DFT results

compound; space group; case; theory; remark; result
scandium(III) selenide; -; Pb substituting for Sc in a sheet, 1 in 14; HSE06; doubtful; ionization energy 6.73 eV
EuHg₃; P6₃/mmc; -; PET-OMat-S (machine-learned potential); not the ground state; "elastic constant C44 5.24 GPa; Hill-averaged Poisson ratio 0.447; speed of sound (longitudinal, polycrystalline) 1.819 km/s; isotropic aggregate VS 0.562 km/s; Debye temperature from elastic wave velocities 63.70 K"
Sr2ScO3Cl; P4/nmm; -; HSEsol; -; theoretical band gap Eg 5.28 eV
MgCd₄S₂Se₃; Cm; -; r²SCAN+D3(BJ)-ATM; -; "theoretical largest eigenvalue gap in the neighborhood of the Fermi level 1.371 eV; theoretical ε(lowest unoccupied) − ε(highest occupied) 1.371 eV"
Ru₂CuO₆; P4₂/mnm; -; PBEsol; -; formation enthalpy -0.95 eV/atom
Fe₂NiGa; I4/mmm; (100) slab, 6.9 Å film; r2SCAN; -; work function Φ 4.43 eV
WRu₃; I4/mmm; -; r2SCAN; -; "DOS within ~0.2 eV of EF 0.804 states/eV per atom; mean Fermi velocity ⟨vF⟩ 5.146 10⁵ m/s"
CaCoSb2; P4/nmm; -; HSE06; doubtful: it includes the strain energy of another functional's geometry; formation enthalpy -0.52 eV/atom
Ba₂MgBi₂; C2/c; Au substituting for Mg, 1 in 6; HSE06; doubtful: it includes the strain energy of another functional's geometry; substitution energy 1.01 eV
Pd₃InSn; C2/m; (100) slab, 19.4 Å film; PBEsol; -; work function Φ 4.29 eV
Na6AsBi; P-6m2; (11-20) surface, 10.5 Å film; PBEsol; -; CBM depth below vacuum 3.18 eV
H-phase Ti₂AlN; -; Se substituting for N, 1 in 8; r²SCAN+rVV10; -; substitution energy 5.11 eV